Computed values

When Ga1 Ge1 Nb4(101) surface (P4/mcc) (4.0 Å film) is calculated with optB88-vdW, the density of electronic states g(E) within roughly 0.2 eV on either side of the Fermi level is 1.006 states/eV per atom. When RhNi4Al5 (P4/mmm) is calculated with HSE03, the density of electronic states g(E) within roughly 0.2 eV on either side of the Fermi level is 0.301 states/eV per atom. When a (110) film of Al1 Ca3 Mg2 (about 11 Å thick, with Sr for the outermost Ca) is calculated with DFT-PBEsol, the density of electronic states g(E) within roughly 0.2 eV on either side of the Fermi level is 0.838 states/eV per atom. We ran r2SCAN+D3(BJ)-ATM on Ag1 Cu4 Zn5(110) surface (P4/mmm) (8.1 Å film) (remark: doubtful) and found that its density of electronic states g(E) within roughly 0.2 eV on either side of the Fermi level is 0.258 states/eV per atom. We ran BEEF-vdW on the (001) surface of AuAgIn (P4/nmm) (8.7 Å film) and found that its density of electronic states g(E) within roughly 0.2 eV on either side of the Fermi level is 0.327 states/eV per atom. When Nb3 Ta2 Zr1(110) surface (P4/mmm) (7.0 Å film) is calculated with hybrid DFT (HSE06), the density of electronic states g(E) within roughly 0.2 eV on either side of the Fermi level is 0.929 states/eV per atom. When the (010) surface of Zr2Pt2Ga (C2/c) (5.6 Å film) is calculated with DFT-PBEsol, the density of electronic states g(E) within roughly 0.2 eV on either side of the Fermi level is 0.836 states/eV per atom. We ran DFT-PBEsol on Ni3 Sn1 (I4/mmm) and found that its density of electronic states g(E) within roughly 0.2 eV on either side of the Fermi level is 0.641 states/eV per atom and its average vF is 3.951 10⁵ m/s. When Nb3 Ti7(110) surface (C2/m) (13.0 Å film) is calculated with HSEsol, the density of electronic states g(E) within roughly 0.2 eV on either side of the Fermi level is 0.953 states/eV per atom. We ran DFT (r2SCAN) on Sc3ZnAl3Ge2 (P-62m) and found that its density of electronic states g(E) within roughly 0.2 eV on either side of the Fermi level is 0.463 states/eV per atom. We ran DFT (r2SCAN) on ordered Ag2Te0.5Se2.5(110) surface (I4/m) (6.2 Å film) and found that its density of electronic states g(E) within roughly 0.2 eV on either side of the Fermi level is 0.602 states/eV per atom. We ran DFT (r2SCAN) on Ba1 Bi1 In3(100) surface (I4mm) (4.9 Å film) (remark: doubtful: the cells may differ in a second way, such as a distortion that only some of them made, so their differences needn't come from the stated change) and found that its density of electronic states g(E) within roughly 0.2 eV on either side of the Fermi level is 0.334 states/eV per atom.